| Compound | Symmetry | Case | Functional | Remark | Result |
|---|---|---|---|---|---|
| one F atom on free-standing graphene with a six-atom hole (one ring) whose 6 rim atoms each carry one F | - | - | RPBE-D3(0) on r2SCAN+rVV10 geometries | r2SCAN+rVV10 missed the one such barrier measured; the atom probably desorbs more easily than it passes; changing places with one of the sheet's atoms may be far easier; changing places with one of the sheet's atoms is probably far easier; partly strain, at r2SCAN+rVV10's lattice constant | barrier to pass through the sheet from where it lands 2.55 eV |
| pristine (110) facet of W | - | ordered monolayer of the carboxylic acid C11H5F17O2 (R-COOH → RCOO* + ½ H2, R = 1H,1H,2H,2H-perfluorodecyl), 2.36 molecules/nm², 1 per cell | r2SCAN+rVV10 on rev-vdW-DF2 geometries | this kind of calculation missed its lab check; such changes were mostly too negative; a carboxylate has bent over, and binds through its carbon too | change in work function on coating -0.20 eV |
| AlN (aluminum nitride) | - | Hf(Al)–N(i) pair, charge 0, atom: Hf with 6 N at 2.03 to 2.86 Å, part of the defect | HSE06 ΔSCF on r2SCAN geometries | such values missed their lab check, which had only other elements; the frozen core may make Hf's shifts 10 to 20% too large | core-level Hf 4f binding-energy shift (relative to Hf on Al's site at charge +1) -1.19 eV |
| step H2O* + Cl* -> HCl* + OH* over Ni/Si-terminated NiSi(010), axes b < a < c | - | - | RPBE//rev-vdW-DF2 | the top lies below the separated reactants or products | activation barrier from the separately adsorbed reactants 0.40 eV |
| clean Si(100)-p(2×2) with buckled dimers | - | one impact of a neutral 50 eV Ar atom, incident at 55° from the normal, on a line that passes 1.52 Å from Si 0.7 Å below the top and 1.34 Å from Si 1.4 Å below the top, slab at 0 K, at the moment of the greatest force on the projectile | r2SCAN molecular dynamics | one trajectory, not a mean | force on the projectile 59.8 eV/Å; distance from the projectile to the nearest Si atom 1.42 Å; depth of the projectile (below the host's highest atom, negative above it) -0.09 Å; kinetic energy of the projectile 15.88 eV |
| hydroxyl-covered monoclinic ZrO2(-111) with a bridging OH density of 4.5 × 10¹⁴ cm⁻² | - | Ta atom (in C10H31N5Ta; bonded to 5 N, and to O of the surface) of reacted Ta(NMe2)5 (turned into C10H31N5Ta (with H from the slab, on O)), surface coverage 0.75 nm⁻² | r2SCAN on r2SCAN+rVV10 geometries | other products may be lower | Bader charge of Ta (ground state) 2.66 e; Bader charge of Ta (with the core hole, counting its charge) 2.37 e; adsorbate's gain of Bader electrons with the core hole (which overstates the charge transfer) 0.15 |
| alpha-aluminum oxide | R-3c, #167 | point defect Nb(Al), charge +1, spin 1/2, about C1 symmetry, nucleus: O with 3 Al at 1.86 to 1.99 Å and 1 Nb at 2.01 Å, 2.01 Å from the atom with the most spin | PBEsol on HSE06 geometries | the sign means little, as η is near 1 | quadrupole coupling eQVzz/h of ¹⁷O 2.44 MHz |
| Pb2ZrTiO6 (PZT 50/50) | R3m, #160 | point defect Mn(Zr), at the chemical-potential limit giving the lowest formation energy, Δμ(Mn) = -4.33 eV, Δμ(Zr) = -9.04 eV (elemental references) | r2SCAN with HSE06 band edges | not converged with the cell's size; not checked against measurements | formation energy with Fermi level at valence band top (charge +2) -0.52 eV |
| clean Ge(100)-p(2×2) with buckled dimers | - | C atom (bonded to 2 H, C and S) of intact adsorbed BuSH, surface coverage 0.78 nm⁻² | r2SCAN on r2SCAN+rVV10 geometries | - | Bader charge of C (ground state) -0.17 e |
| monoclinic gallium(III) oxide | - | Ca(Ga)–Fe(Ga) pair, charge +1, spin 3/2, on the Ga site with 6 O at a mean 2.00 Å and the Ga site with 6 O at a mean 2.00 Å, about C1 symmetry, nucleus: Ca with 6 O at 2.14 to 2.35 Å, part of the defect, 3.13 Å from the atom with the most spin | DD-PBE0 on HSE06 geometries | the ground state is unsure | quadrupole coupling eQVzz/h of ⁴³Ca -4.34 MHz; net spin on the atom (in its Voronoi cell) 0.003 electrons |
| Nb_Ta in a-Ta39Al14N47 | - | averaged over sites | r2SCAN | not checked against measurements; a learned potential made the glass | substitution energy (against bulk Nb and bulk Ta) -0.06 eV |
| Al3Ni | Pnma, #62 | O(i)–V(Ni) pair | LAK + defect scattering theory | not checked against measurements | residual resistivity in the dilute limit (averaged over directions) 40.1 μΩ cm per at.% |
| monoclinic hafnia | - | C(O)–Sr(Hf) pair, charge -1, spin 1/2, on the O site with 3 Hf at a mean 2.08 Å, about C1 symmetry, nucleus: O with 3 Hf at 2.04 to 2.15 Å, 2.71 Å from the atom with the most spin | DD-PBE0 on HSE06 geometries | the sign means little, as η is near 1 | quadrupole coupling eQVzz/h of ¹⁷O 0.71 MHz |
| interstitial Fe defect in the near-interface region of model 2 of the SiO2/Si(001) stack | - | 1.5 Å into the Si from interface 1, bonded to 4 O at charge +2, bonded to 6 Si at charge -2 | r2SCAN | one site in one model; one charge is only metastable; includes a wider rearrangement of the stack; the defect moves or rebonds away from this site | transition level above valence band of Si (0/-1) 1.21 eV |
| Rh(MeCp)(chd) adsorbed on Rh(111) precovered with 7.6 O per nm² | - | 1.57 nm² cell, chd: 1,3-cyclohexadiene | rev-vdW-DF2 | includes a transfer of charge that depends on the cell, and is probably overstated; the layer has a lower arrangement that the search missed; the search may have missed a lower arrangement of the layer | net Bader charge on the adsorbate 0.54 e; work function change on adsorption -1.68 eV; highest harmonic wavenumber of the adsorbate 3152 cm-1 |
| Si0.5Ge0.5(100)-2×1 passivated with one chlorine atom per dimer atom | - | one impact of a neutral 25 eV Ne atom, normal incidence, aim point 0.1 Å from the highest-lying Si, line–atom distances 0.64 Å (Cl, 1.9 Å above top) and 0.10 Å (Si, at top), 0 K slab, depth = distance below the highest host atom, negative when above | r2SCAN molecular dynamics | one trajectory, not a mean | kinetic energy of the slab (at 29.4 fs) 14.47 eV; kinetic energy of the slab (at 38.6 fs) 14.81 eV; kinetic energy of the slab (at 64.1 fs) 13.88 eV; kinetic energy of the slab (at 87.1 fs) 12.05 eV; kinetic energy of the slab (at 99 fs) 11.96 eV; kinetic energy of the slab (at 122.6 fs) 5.93 eV |
| cyclo[CH(O)CHCHCHCH]* → C5H5* + O* on the Cu(111) surface | - | - | r2SCAN+rVV10//rev-vdW-DF2 | the same calculation in rev-vdW-DF2 missed its lab check | activation barrier from the adsorbed reactant 0.52 eV |
| diffusion of the Mo vacancy along the coincidence interface of tetragonal MoSi2(110) with Ti(0001) | - | matched at 4:9 surface cells, rotated by 0.1°, Ti strained by 2.8% and 2.5% | PBEsol | the same calculation in r2SCAN missed its lab check; an idealized interface; metastable, as the host can rebuild around the defect | segregation energy from the same defect in bulk MoSi2 (negative if bound) -2.32 eV |
| indium interstitial in amorphous Ta3N5 | - | ground-state site in each structural model, averaged over models | DD-PBE0 on r2SCAN geometries | not checked against measurements; a learned potential made the glass; charge or spin leaves the guest in some cells; a charge between them is left out, as it didn't stay on the guest | transition level above valence band (+3/+1) 1.54 eV |
| Ni3Sn4 | C2/m, #12 | (100) surface orientation, in-plane transport direction orthogonal to [010], no grain boundaries, purely diffuse surface scattering | r2SCAN + a Boltzmann size-effect model | not checked against measurements; its bulk resistivity comes from a calculation that missed its lab check | thin-film resistivity at 295 K (5 nm thick) 23.7 μΩ cm; thin-film resistivity at 295 K (10 nm thick) 19.0 μΩ cm; thin-film resistivity at 295 K (20 nm thick) 16.5 μΩ cm |
| wurtzite AlN co-doped with Mg (16.7% of cation sites) and Si (16.7% of cation sites) | - | (0001) film, equibiaxial strain -1%, one SQS realization (Al32Mg8Si8N48), lowest unconstrained path found for polarization switching in 48 f.u. | r2SCAN | not checked against measurements | switching barrier 85.1 meV per formula unit |
| amorphous InGaZnO_x (In/Ga/Zn molar ratio 2/3/1) | - | O atom (bonded to 1 In and 2 Ga; to 2 In and 2 Ga without the defect; 3.36 Å from the defect) at an O vacancy (charge +2; the missing O was bonded to 2 In and 2 Ga; nearest metals Ga at 2.2 Å, In at 2.4 Å, In at 2.5 Å, Ga at 3.0 Å and Ga at 3.3 Å) | HSE06 on r2SCAN geometries | such values missed their lab check; a learned potential made the glass | quadrupole coupling C_Q of ¹⁷O -2.77 MHz |
| SiO2(101) (α-cristobalite, single SiOH: 4.9 nm⁻²) | - | C atom (in C12H31AlN3; bonded to 2 H, N and C; C-N 1.45 Å, C-C 1.53 Å; one of 4 alike) of reacted Al(NEt2)3 (turned into C12H31AlN3 (with H from the slab, on O)), surface coverage 0.61 nm⁻² | r2SCAN ΔSCF on r2SCAN+rVV10 geometries | not checked against measurements; other products may be lower | core-level C 1s binding-energy shift (relative to C bonded to 2 H, N and C in gaseous Al(NEt2)3) 0.07 eV; initial-state part of the C 1s shift (relative to C bonded to 2 H, N and C in gaseous Al(NEt2)3) 0.59 eV |
| otherwise H-passivated C(110) diamond surface | - | reaction SiH2(g) → SiH2* (addition to dangling bonds; one Si atom bonds to the bare site) at a bare C atom, H on an adjacent C, 1.07 nm² surface cell | ωB97M-V//r2SCAN+rVV10 with a CCSD(T) cluster correction | not checked against measurements; a structure isn't fully relaxed | reaction energy (from the separated reactants to the product) -2.24 eV |
| GaN (gallium(III) nitride) | - | Al(Ga)–B(Ga) pair, charge +1, Cs symmetry, local vibrational mode: the 4th highest of 10 found about its light atoms, mostly of atoms other than the defect's B and Al, in a phonon gap | r2SCAN | its lab check passed, but had no case like this; further local modes may be missing | isotope shift of the harmonic wavenumber (¹⁵N in place of ¹⁴N at an N 1.53 Å from the defect's B) -8.9 cm-1 |
| F-43m InSb host with cadmium incorporated at 1.56% of the indium lattice positions (2.3×10²⁰ cm⁻³) | - | neutral dopant repeated periodically, cell clamped at the dopant-free r2SCAN+rVV10 lattice, SO coupling ignored | TASK on r2SCAN geometries | not checked against measurements | Fermi level below the valence band edge 0.132 eV; Fermi level below the conduction band edge 0.531 eV |
| amorphous Ga-Zn mixed oxide with a molar Ga-to-Zn ratio of 1:1 | - | O atom (bonded to 4 Zn; 3.58 Å from the defect) at an O vacancy (charge +2; the missing O was bonded to 1 Ga and 2 Zn; nearest metals Ga at 2.3 Å, Zn at 2.4 Å, Zn at 2.9 Å, Ga at 2.9 Å and Ga at 3.1 Å) | r2SCAN | not checked against measurements; a learned potential made the glass; without the cell's charged background, about 0.2 eV higher per unit of positive charge; with the core hole its sign may differ | initial-state O 1s binding-energy shift (relative to its element's mean in the defect-free film) 0.75 eV; initial-state O 1s binding-energy shift (relative to the same atom without the defect) 0.33 eV |
| pristine (111) facet of Ir | - | ordered monolayer of the carboxylic acid C5H10O2 (R-COOH → RCOO* + ½ H2, R = butyl), 5.24 molecules/nm², 1 per cell | BEEF-vdW on rev-vdW-DF2 geometries | not checked against measurements; a thicker slab probably binds a little more strongly | reaction energy per molecule (from the uncoated surface and the gas, negative if favourable) -0.63 eV |
| CdTe (cadmium telluride) | - | point defect Ni(Cd) | HSE06 | this method missed its lab check on levels | emission width at 300 K (hole capture at charge -1) 0.22 eV |
| N2O(ads) → N2(ads) + O(ads) on Ru(0001) at a CH2CHCH2 precoverage of 2.9 nm⁻² | - | surface cell area 1.02 nm² | r2SCAN+rVV10//rev-vdW-DF2 | the same calculation in rev-vdW-DF2 missed its lab check on clean surfaces' barriers | activation barrier from the adsorbed reactant 0.19 eV; reverse activation barrier from the separately adsorbed products 2.83 eV; energy of the transition state relative to the gas-phase reactant -1.61 eV |
| the transition state for diffusion of Cl into the Ti(0001) surface | - | 1.9 Cl atoms/nm², between its most stable site up to 2.15 Å deep and that 2.15 to 4.3 Å deep | rev-vdW-DF2 | magnetic, but relaxed without spin; a whole plane shifted sideways, so it may depend on the slab's size | vibrational frequency of Cl in the fixed host (lower of two modes across the path) 328 cm⁻¹; vibrational frequency of Cl in the fixed host (higher of two modes across the path) 395 cm⁻¹ |
| the reaction AlF2I* → AlF2* + I* on Al-terminated Ni2Al3(10-11) | - | - | r2SCAN+rVV10//rev-vdW-DF2 | this method puts whole depositions too far uphill | reaction energy (each species adsorbed separately) 0.08 eV |